Calculated properties

[r²SCAN] V₅MoSi₂ in No. 115 (remark: the magnetic order is undecided): largest atomic moment = 0.13 μB, magnetisation = 0.07 T, size of the spin polarisation at Fermi level = 32 %, lead of parallel spins over the best other order = 1 meV per magnetic atom
[r²SCAN] Mo₃Fe₂CuN in No. 227: density = 9.14 g/cm³, energy above competing phases = 73 meV/atom, cohesive energy = 5.07 eV/atom, states at Fermi level = 0.36 per eV per atom
[PBEsol] ScNb₂MoC₃H in No. 123: magnetic moment = 0.00 μB/atom
[r²SCAN] MgSe₂ (101) in No. 58: surface energy = 0.34 J/m2
[HSE06] LiGa₂Al₄SnAs₇ in No. 160, temperature: 300: lattice thermal conductivity along c at 300 K by the Boltzmann equation in HSE06 = 2.45 W/(m K)
[r²SCAN] Co₃NiB₄ in No. 6: bulk modulus = 312 GPa
[PBEsol] Ca₃N in No. 164: density = 2.07 g/cm³, states at Fermi level = 0.48 per eV per atom
[Boltzmann equation in PET-MAD, on a structure that the potential relaxed and DFT didn't] CdAu₂SnO₄ in No. 10, temperature: 300: mean lattice thermal conductivity at 300 K by the Boltzmann equation in a learned potential = 10.61 W/(m K), lattice thermal conductivity in its best direction at 300 K by the Boltzmann equation in a learned potential = 16.27 W/(m K), lattice thermal conductivity in its worst direction at 300 K by the Boltzmann equation in a learned potential = 6.82 W/(m K), ratio of the best direction's lattice thermal conductivity to the worst's at 300 K by the Boltzmann equation in a learned potential = 2.39, mean lattice thermal conductivity with one isotope of each element at 300 K by the Boltzmann equation in a learned potential = 10.72 W/(m K), mean width of the phonons, as a share of their frequency, at 300 K by the Boltzmann equation in a learned potential = 1.56 %
[r²SCAN] Ti4TaN5 in P63/mmc: shear modulus = 206 GPa, Young's modulus = 505 GPa
[vdW-DF-cx] Nb₃Se₂ in No. 139: calculated band gap = 0.00 eV
[r2SCAN0] Rb₂HfO₃ in No. 4: magnetic moment = 0.00 μB/atom
[r²SCAN] LuCuTe₂ in No. 156: volume = 27.3 Å³/atom